We ran HSE06 on a substitutional Au impurity at the Sn site (Au_Sn) in Cu3Sn in P63/mmc (substitution level 1/6) (remark: doubtful) and found that its substitution energy is 0.08 eV.

We ran PET-MAD-S 1.6 (machine-learned potential) on a neutral Li interstitial in BaIrRhO6 in P312 (27-atom cell, from the pure elements) and found that its formation energy is -2.86 eV.

We ran r2SCAN on the (110) surface plane of LaNb2O6 in C2/m (7.3 Å slab) and found that its calculated band gap is 0.93 eV.

When a neutral Co-on-Ti antisite (Co_Ti) (next to 10 Al and 2 Co) in Ti3CoAl8 in P2/m (24-atom host supercell, chemical potentials taken from the elemental phases) is calculated with SevenNet-0 (machine-learned potential), the formation energy is 0.65 eV.